Crystal	Space group	System	Theory	Remark	Midgap formation energy [eV]	Stable charge state q at midgap EF [e]
ordered Hf0.5Zr0.5O2	No. 2	tungsten incorporated on the zirconium sublattice, ordered alloy, chemical potentials referenced to the elemental phases	r²SCAN with HSE06 band edges	not checked against measurements	4.95	2